* monoclinic Ga2SiI8 (C2/m, monoclinic): r2SCAN+rVV10 formation energy -0.40 eV atom⁻¹
* orthorhombic MgPdZn (Cmcm, orthorhombic), (131) surface: DFT-r2SCAN E_vac − EF 4.11 eV